DFT results

RhVOF4 [P1, #1]; r2SCAN+U (remark: the magnetic order is undecided); largest atomic magnetic moment 1.54 μB; saturation magnetic polarisation J_s 0.28 T; magnetic energy difference ΔE = E_other − E_FM (lowest-energy other order) 0.0 meV per magnetic atom
Gd3Nb4O3 [C2/m, #12]; DFT-r2SCAN (remark: the magnetic order is undecided); largest atomic magnetic moment 7.61 μB; saturation magnetic polarisation J_s 0.00 T; magnitude of the spin polarization at the Fermi level 0.00 %; magnetic energy difference ΔE = E_other − E_FM (lowest-energy other order) -4 meV per magnetic atom
Ta3Fe2Si [P-3m1, #164]; DFT-r2SCAN; largest atomic magnetic moment 2.21 μB; saturation magnetic polarisation J_s 0.00 T; magnitude of the spin polarization at the Fermi level 0.00 %; magnetic energy difference ΔE = E_other − E_FM (lowest-energy other order) -22 meV per magnetic atom
VO2(M1) [P21/c, #14]; r2SCAN+U+rVV10 (remark: the magnetic order is undecided); largest atomic magnetic moment 0.82 μB; saturation magnetic polarisation J_s 0.40 T; magnetic energy difference ΔE = E_other − E_FM (lowest-energy other order) 0.3 meV per magnetic atom
Fe6H [C2/m]; DFT-r2SCAN; largest atomic magnetic moment 2.82 μB; saturation magnetic polarisation J_s 2.53 T; magnitude of the spin polarization at the Fermi level 58 %; magnetic energy difference ΔE = E_other − E_FM (lowest-energy other order) 20 meV per magnetic atom
Al2WMoO4Cl8 [C2/m]; r2SCAN+U+rVV10; largest atomic magnetic moment 0.51 μB; saturation magnetic polarisation J_s 0.00 T; magnetic energy difference ΔE = E_other − E_FM (lowest-energy other order) -1 meV per magnetic atom
CrMo2O6 [P42/mnm, #136]; r2SCAN+U; largest atomic magnetic moment 2.45 μB; saturation magnetic polarisation J_s 0.71 T; magnetic energy difference ΔE = E_other − E_FM (lowest-energy other order) 31 meV per magnetic atom
Mg4W2O9 [C2/c, #15]; r2SCAN+U (remark: the magnetic order is undecided); largest atomic magnetic moment 0.39 μB; saturation magnetic polarisation J_s 0.15 T; magnetic energy difference ΔE = E_other − E_FM (lowest-energy other order) 0.0 meV per magnetic atom
Cu2Fe2WS5 [P-1, #2]; r2SCAN+rVV10; largest atomic magnetic moment 3.24 μB; saturation magnetic polarisation J_s 0.01 T; magnitude of the spin polarization at the Fermi level 43 %; magnetic energy difference ΔE = E_other − E_FM (lowest-energy other order) -327 meV per magnetic atom
Co4Ni [P63/mmc, #194]; DFT-r2SCAN; largest atomic magnetic moment 1.95 μB; saturation magnetic polarisation J_s 1.73 T; magnitude of the spin polarization at the Fermi level 67 %; magnetic energy difference ΔE = E_other − E_FM (lowest-energy other order) 66 meV per magnetic atom [experiment: Ni0.2Co0.8 (alloy, hcp, P63/mmc): saturation magnetisation = 1.635 T]
Mn2Co3Ir [P3m1]; DFT-r2SCAN; largest atomic magnetic moment 3.55 μB; saturation magnetic polarisation J_s 2.12 T; magnitude of the spin polarization at the Fermi level 30 %; magnetic energy difference ΔE = E_other − E_FM (lowest-energy other order) 20 meV per magnetic atom
Co3MoN4 [P-43m, #215]; DFT-r2SCAN; largest atomic magnetic moment 1.72 μB; saturation magnetic polarisation J_s 0.00 T; magnitude of the spin polarization at the Fermi level 0.00 %; magnetic energy difference ΔE = E_other − E_FM (lowest-energy other order) -118.8 meV per magnetic atom